First-principles data

formula	symmetry	functional	remark	energy of mixing from Sc4FeGa3 and Sc4FeIn3 in the P4/mmm structure [meV/atom]
ordered Sc4FeIn1.5Ga1.5	I4/mmm, tetragonal	r²SCAN	doubtful: the cells may be in different spin or electronic states, so their differences needn't come from the stated change	48.37